First-principles data

## bare α-quartz SiO$_2$(0001) closed by siloxane bridges, etch step (*O)2SiF2 + HF(g) + HF(g) → (*O)SiF3 + *OH + HF(g) (HF breaking the Si-O back bond, with a second HF as the proton's relay; once the site has reacted with 2 HF), periodic slab with a lateral area of 1.44 nm²
r2SCAN+rVV10 results
remark: this method missed its lab check on barriers
activation barrier (from the adsorbed state): 0.79 eV
transition-state energy (relative to the separated reactants): -0.06 eV
reverse barrier (from the adsorbed products): 0.73 eV

## amorphous Si$_3$N$_4$ surface with 4.3 F/nm² and 4.3 NH/nm², etch step (*N)2(*NH)SiF + HF(g) + NH3(g) → (*N)2SiF2···*NH2 + NH3(g) (HF adding across the Si-N back bond (to *NH), with NH3 as the proton's relay), Si bound before reaction to one F (1.59 Å) and three N (1.69, 1.80 and 1.84 Å), 1.16 nm² in-plane cell
transition-state theory on r2SCAN+rVV10 results
remark: this method missed its lab check on barriers; its edge-sharing tetrahedra may be unusually reactive; one patch of a glass that a learned potential made; one site of one small amorphous model; other bonds change too; the surface is metastable, as it has a lower form
log10 of the rate constant of crossing the barrier in s⁻¹ (from the adsorbed state, 25 °C): 3.8
log10 of the rate constant of crossing the barrier in s⁻¹ (from the adsorbed state, 250 °C): 7.5
log10 of the rate constant of crossing the barrier in s⁻¹ (from the adsorbed state, 600 °C): 9.5

## alpha-aluminum(III) oxide, Ge-Zr pair (GeAl–ZrAl), charge +1, spin 1/2, about C3 symmetry, nucleus: Zr with 6 O at 2.04 to 2.08 Å, part of the defect, 2.74 Å from the atom with the most spin
PBEsol on HSE06 geometries results
remark: this charge is never the stable one; the isotropic part is numerically unsure by about 3 MHz; the isotropic part lacks core polarization
isotropic ⁹¹Zr hyperfine coupling a: 10.7 MHz

## isolated Zr atom on substrate-free 1T-PtS$_2$ single layer with a cross-layer S vacancy pair on nearest-neighbour top and bottom sites
r2SCAN+rVV10 results
remark: this method missed its lab check; the empty opening is metastable; a lower state that displaces an atom of the sheet isn't counted
binding energy (at its deepest site, against the free atom, positive if bound): 7.40 eV
energy relative to bulk Zr (at its deepest site): -1.45 eV
energy relative to an adatom on the pristine sheet (at its deepest site): -1.93 eV

## Ni(CH2CHCH2)Cp adsorbed on Si-terminated NiSi2(111) precovered with 5.2 CH2CHCH2 per nm², simulation cell of 1.15 nm² in the surface plane
r2SCAN+rVV10//rev-vdW-DF2 results
remark: the same calculation in rev-vdW-DF2 missed its lab check on clean surfaces; the search may have missed a lower arrangement of the layer
formation energy (against Ni(CH2CHCH2)Cp(g)): -0.64 eV

## 2H-aluminium nitride, Mn-for-Al substitution (MnAl), charge +1, spin 3/2, about Cs symmetry, nucleus: Al with 4 N at 1.87 to 1.94 Å, 3.11 Å from the atom with the most spin, mean of 2 alike
DFT-HSE06 results
quadrupole coupling eQVzz/h of ²⁷Al: 4.57 MHz
field-gradient asymmetry η: 0.69
net spin on the atom (in its Voronoi cell): 0.007 electrons
net s spin on the atom (in its PAW sphere): 0.002 electrons
net p spin on the atom (in its PAW sphere): 0.004 electrons
net d spin on the atom (in its PAW sphere): 0.001 electrons

## Pca2₁ Hf$_{0.5}$Zr$_{0.5}$O$_2$ with 6.25% Ba on cation sites, compensated by vacancies on 3.12% of O sites, (111) film biaxially strained by 0%, one Hf$_{15}$Zr$_{15}$Ba$_2$O$_{62}$ SQS, P reversal in 32 f.u., lowest path found, path unconstrained
HSE06 on r2SCAN+rVV10 geometries results
computed band gap (at the transition state): 5.44 eV

## clean Si(111)-2×2 with adatoms, reaction SiCl4(g) → SiCl3* + Cl* (dissociative adsorption; SiCl3 goes to the Si rest atom and Cl to the Si adatom) at an adatom and the nearest rest atom (bare Si and bare Si), periodic cell with a 1.54 nm² cross section
rev-vdW-DF2//r2SCAN+rVV10 results
remark: r2SCAN+rVV10 missed its lab check on barriers; the saddle may be that of another motion
activation barrier (largest rise from a minimum to a saddle): 0.28 eV
transition-state energy (relative to the separated reactants): -0.26 eV
reverse barrier (largest rise from a minimum to a saddle): 2.02 eV
overall barrier (largest rise from any state to a later one): 0.28 eV